Formula & System & Theory & Remark & Result \\
\hline
α-AlF3(01-12) at its sixfold site & ligand transfer F* + SnCl4 → Cl* + SnFCl3, which hands Cl to a top Al atom (originally bonded to 6 F), 1.92 nm² cell & ωB97M-V//r²SCAN+rVV10 & not checked against measurements & binding energy of the reactant on the surface before reaction (negative if bound) -1.37 eV; ΔE$_{r}$ from isolated reactants to desorbed products 0.67 eV; reaction energy from the separated reactants to the adsorbed products, before desorption -1.32 eV; ΔE$_{des}$ of the gaseous product 1.99 eV \\
(100)-oriented Si$_{0.5}$Ge$_{0.5}$ with every surface dimer passivated as Si–OH and Ge–H, on alternate sides of the dimer row & etch step (*Ge)2(*GeH)Si(OH) + HF(g) → (*Ge)(*GeH)SiF(OH) + *GeH (HF breaking the Si-Ge back bond), at the Si that starts bonded to O at 1.66, Ge at 2.38, Ge at 2.39 and Ge at 2.46 Å, whose 2.38 Å bond breaks, 1.22 nm² cell & HSE06-D3(BJ)//r²SCAN+rVV10 with a ωB97M-V cluster correction & not checked against measurements; one random arrangement of the alloy & initial-state adsorption energy E$_{ad}$ (negative for binding) -0.66 eV; E$_{rxn}$ (product minus isolated reactants) -0.69 eV \\
NH$_{2}$/NH-terminated β-Si$_{3}$N$_{4}$(10$\bar{1}$0) (4.5 NH$_{2}$/nm², 4.5 NH/nm²) & etch step (*N)2Si(OH)2 + H2O(g) → (*N)Si(OH)3 + *NH (H2O breaking the Si-N back bond, with a neighbouring group of the surface as the proton's relay; once the site has reacted with 1 H2O), 1.32 nm² cell & RPBE//r²SCAN+rVV10 & not checked against measurements & initial-state adsorption energy E$_{ad}$ (negative for binding) -0.26 eV; E$_{rxn}$ (product minus isolated reactants) 0.18 eV; ΔE$_{r}$ for the best of the sites examined (separated reactants to product) -0.02 eV \\
(101) surface of α-cristobalite SiO$_{2}$ with 4.9 Q³ silanols per nm² & reaction Y-O-H* + Ti(OMe)4 → Y-O-Ti(OMe)3* + MeOH (next cycle's ligand exchange; following O-H* + YCp3 → O-Y(C5H5)2* + CpH and then O-Y(C5H5)2* + H2O → O-Y(C5H5)(OH)* + CpH and then O-Y(C5H5)(OH)* + H2O → O-Y(OH)2* + CpH; the grafted Y is bonded to three O and one OH of the surface), 1.63 nm² cell & r²SCAN+rVV10 & not checked against measurements; a surface group had already gained or lost an atom, unlike in the equation; the reference surface relaxed to a lower form; the starting fragment isn't quite the equation's & reactant E$_{ad}$ (negative for exothermic adsorption) -2.40 eV; ΔE from infinitely separated reactants to infinitely separated products -1.08 eV; energy of reaction ΔE$_{r}$ at the most favourable site studied (reactants and products both separated) -1.16 eV; reaction energy from isolated reactants to adsorbed products (before desorption) -1.69 eV; volatile by-product desorption energy 0.61 eV \\
bare monoclinic HfO$_{2}$($\bar{1}$11) & reaction SiH3(NiPr2) → SiH3* + NiPr2* (dissociative adsorption), 1.31 nm² cell & HSE06-D3(BJ)//r²SCAN+rVV10 & not checked against measurements & reactant E$_{ad}$ (negative for exothermic adsorption) -1.62 eV; relative energy of the product (non-interacting reactants taken as zero) -1.56 eV; ΔE$_{r}$ (separated reactants → product) at the best site found -1.79 eV \\
unpassivated clean GaSb(110) surface & reaction SiH4(g) → SiH3* + H* (dissociative adsorption; SiH3 goes to the Ga atom and H to the Sb atom) at two bonded surface atoms (bare Ga and bare Sb), 1.58 nm² cell & HSE06-D3(BJ)//r²SCAN+rVV10 & not checked against measurements & pre-reaction adsorption energy, negative when bound -0.45 eV; energy change on going from the separated reactants to the product 0.05 eV; energy of reaction from isolated reactants to product, at the best site identified -0.67 eV \\
bare Au(111) & reaction N2H4 → NHNH2* + H* (dissociative adsorption), 1.16 nm² cell & rev-vdW-DF2//r²SCAN+rVV10 & not checked against measurements & pre-reaction adsorption energy, negative when bound -0.74 eV; energy change on going from the separated reactants to the product 0.69 eV; energy of reaction from isolated reactants to product, at the best site identified 0.55 eV \\
(0001) surface of fluorinated α-Al$_{2}$O$_{3}$, 15.3 F atoms/nm² & ligand transfer F* + GaCl3 → Cl* + GaFCl2, which hands Cl to a top Al atom (originally bonded to 3 O and 3 F), 1.37 nm² cell & HSE06-D3(BJ)//r²SCAN+rVV10 & not checked against measurements & binding energy of the reactant on the surface before reaction (negative if bound) -0.51 eV; ΔE (separated reactants → separated products, most stable surface structure found) 1.38 eV \\
clean GaN(10-10), with one Mg atom in the nearest like top site that isn't bonded to the site & reaction NH3(g) → NH2* + H* (dissociative adsorption; NH2 goes to the Ga atom and H to the N atom) at two bonded surface atoms (bare Ga and bare N), 1.32 nm² cell & rev-vdW-DF2//r²SCAN+rVV10 & not checked against measurements; the adsorbed state is at another site & pre-reaction adsorption energy, negative when bound -1.46 eV \\
H-terminated Si(110) (one H per surface Si atom) & etch step F2(g) → F (on the site's neighbour Si) + F (on the site's own Si), with the surface's Si-Si (the named bond) parted (the first reaction of F2 near the Si-Si chain bond of (*Si)(*SiH)2SiH), 1.25 nm² cell & r²SCAN+rVV10 & not checked against measurements; a state is metallic, and so sensitive to the k-mesh; a state may be no true minimum; a structure isn't fully relaxed & initial-state adsorption energy E$_{ad}$ (negative for binding) -0.12 eV \\
bare InAs(110) & etch step CH2F2(g) → CH2F (on 1 As) + F (on 1 In) (CH2F2 breaking its C-F bond), 1.57 nm² cell & rev-vdW-DF2//r²SCAN+rVV10 & not checked against measurements & initial-state adsorption energy E$_{ad}$ (negative for binding) -0.29 eV; E$_{rxn}$ (product minus isolated reactants) -0.65 eV \\
clean (110) facet of rutile-structured SnO$_{2}$ & ligand transfer O* + PF5 → O-PF4* + F*, which hands F to a top Sn atom (originally bonded to 5 O), 1.29 nm² cell & HSE06-D3(BJ)//r²SCAN+rVV10 & not checked against measurements; sensitive to the slab's thickness & binding energy of the reactant on the surface before reaction (negative if bound) -1.70 eV; energy change from the separated reactants to the product -1.77 eV \\
unpassivated AlN(10$\bar{1}$0) surface & reaction N2H4 → NHNH2* + H* (dissociative adsorption), 0.93 nm² cell & ωB97M-V//r²SCAN+rVV10 & not checked against measurements & pre-reaction adsorption energy, negative when bound -2.57 eV; energy change on going from the separated reactants to the product -3.29 eV; energy of reaction from isolated reactants to product, at the best site identified -3.68 eV \\
Ge(100)-(2×1) with OH-Ge-Ge-H dimers, all oriented the same way along the row & reaction O-H* + SiH2Cl2 → O-SiH2Cl* + HCl (first ligand exchange), 1.28 nm² cell & HSE06-D3(BJ)//r²SCAN+rVV10 & not checked against measurements & pre-reaction adsorption energy, negative when bound -0.70 eV; reaction energy after desorption of the gaseous product, relative to the separated reactants -0.36 eV; energy of reaction from isolated reactants to isolated products, at the best site identified -0.52 eV; reaction energy from separated reactants to adsorbed products, before desorption -0.83 eV; energy of desorption of the gaseous product 0.47 eV \\
wurtzite-phase ZnO(0001) ALD starting surface with 5.6 bridging hydroxyls (OH) per nm² & reaction O-InCl2* + H2O → O-InCl(OH)* + HCl (co-reactant's ligand exchange; following O-H* + InCl3 → O-InCl2* + HCl; the grafted In is bonded to one O and one OH of the surface), 1.08 nm² cell & HSE06-D3(BJ)//r²SCAN+rVV10 & not checked against measurements; the polar slab has an unscreened field & pre-reaction adsorption energy, negative when bound -1.33 eV; reaction energy after desorption of the gaseous product, relative to the separated reactants 0.89 eV; energy of reaction from isolated reactants to isolated products, at the best site identified 0.82 eV \\
clean monoclinic ZrO$_{2}$(001) surface & etch step Cl2(g) → Cl (on 1 O and 2 Zr) + Cl (on 1 Zr) (Cl2 breaking its Cl-Cl bond), 1.07 nm² cell & rev-vdW-DF2//r²SCAN+rVV10 & not checked against measurements; the surface is metastable, as it has a lower form & initial-state adsorption energy E$_{ad}$ (negative for binding) -0.71 eV \\
(0001) facet of LaF$_{3}$ & ligand transfer F* + HBr → Br* + HF, which hands Br to a top La atom (originally bonded to 9 F), 1.33 nm² cell & RPBE//r²SCAN+rVV10 & not checked against measurements & binding energy of the reactant on the surface before reaction (negative if bound) 0.01 eV; ΔE$_{r}$ from isolated reactants to desorbed products 0.04 eV; reaction energy from the separated reactants to the adsorbed products, before desorption -0.15 eV; ΔE$_{des}$ of the gaseous product 0.19 eV \\
InGaZnO$_{4}$ (amorphous, bare surface) & reaction Si2Cl6 → SiCl3* + SiCl3* (dissociative adsorption; SiCl3 = trichlorosilyl), 1.16 nm² cell & rev-vdW-DF2//r²SCAN+rVV10 & not checked against measurements; one patch of a glass that a learned potential made & reactant E$_{ad}$ (negative for exothermic adsorption) -1.64 eV; relative energy of the product (non-interacting reactants taken as zero) -2.51 eV; ΔE$_{r}$ (separated reactants → product) at the best site found -2.87 eV \\
unpassivated clean GaAs(110) surface & reaction AsH3(g) → AsH2* + H* (dissociative adsorption; AsH2 goes to the Ga atom and H to the Sb atom) at two bonded surface atoms (bare Ga and bare Sb), 1.35 nm² cell & ωB97M-V//r²SCAN+rVV10 & not checked against measurements & pre-reaction adsorption energy, negative when bound -0.68 eV; energy change on going from the separated reactants to the product -0.07 eV; energy of reaction from isolated reactants to product, at the best site identified -0.63 eV \\
bare anatase TiO$_{2}$ (101) slab & ligand transfer O* + CCl4 → O-CCl3* + Cl*, which hands Cl to a top Ti atom (originally bonded to 5 O), 1.55 nm² cell & HSE06-D3(BJ)//r²SCAN+rVV10 & not checked against measurements & binding energy of the reactant on the surface before reaction (negative if bound) -0.67 eV; energy change from the separated reactants to the product -1.71 eV \\
β-Ga$_{2}$O$_{3}$(010), hydroxylated, terminal OH 5.8 nm⁻², bridging OH 5.8 nm⁻² & reaction O-GaMe2* + O → O-GaOMe* + Me (ligand's substitution by a radical; following O-H* + GaMe3 → O-GaMe2* + CH4; the grafted Ga is bonded to one O and one OH of the surface), 1.37 nm² cell & r²SCAN+rVV10 & not checked against measurements & pre-reaction adsorption energy, negative when bound -0.57 eV; reaction energy after desorption of the gaseous product, relative to the separated reactants -1.86 eV; reaction energy from separated reactants to adsorbed products, before desorption -2.08 eV; energy of desorption of the gaseous product 0.21 eV \\